{"compound": "tetragonal AuHf₂NTi", "space_group": "P4/mmm, tetragonal", "method": "r²SCAN", "Bader partial charge averaged over Hf sites [e]": 1.63, "Bader partial charge averaged over Ti sites [e]": 1.26, "Bader partial charge averaged over Au sites [e]": -2.42, "Bader partial charge averaged over N sites [e]": -2.09}
{"compound": "hexagonal Co₃LaSn₂", "space_group": "P6₃/mmc, hexagonal", "method": "r²SCAN", "Bader partial charge averaged over La sites [e]": 1.37, "Bader partial charge averaged over Co sites [e]": -0.15, "Bader partial charge averaged over Sn sites [e]": -0.46}
{"compound": "Mn5Pd6Au", "space_group": "Immm", "method": "r²SCAN", "Bader partial charge averaged over Mn sites [e]": 0.84, "Bader partial charge averaged over Pd sites [e]": -0.61, "Bader partial charge averaged over Au sites [e]": -0.53}
{"compound": "cubic BaCaSnZn", "space_group": "F4̄3m, cubic", "method": "r²SCAN", "Bader partial charge averaged over Ba sites [e]": 1.11, "Bader partial charge averaged over Ca sites [e]": 1.36, "Bader partial charge averaged over Zn sites [e]": -0.66, "Bader partial charge averaged over Sn sites [e]": -1.81}
{"compound": "hexagonal Cs₃Rb₃Se₄Te₂", "space_group": "P6̄2m, hexagonal", "method": "r2SCAN+rVV10", "Bader partial charge averaged over Cs sites [e]": 0.77, "Bader partial charge averaged over Rb sites [e]": 0.79, "Bader partial charge averaged over Te sites [e]": -0.77, "Bader partial charge averaged over Se sites [e]": -0.79}
{"compound": "tetragonal InTi₃", "space_group": "I4/mmm, tetragonal", "method": "r²SCAN", "Bader partial charge averaged over Ti sites [e]": 0.50, "Bader partial charge averaged over In sites [e]": -1.51}
{"compound": "gamma-nitrogen (N)", "method": "r2SCAN+rVV10", "Bader partial charge averaged over N sites [e]": 0.00}
{"compound": "monoclinic C₁₃H₁₃NO₂S", "space_group": "P2₁, monoclinic", "method": "r2SCAN+rVV10", "Bader partial charge averaged over C sites [e]": 0.15, "Bader partial charge averaged over H sites [e]": 0.11, "Bader partial charge averaged over O sites [e]": -1.19, "Bader partial charge averaged over N sites [e]": -1.27, "Bader partial charge averaged over S sites [e]": 0.24}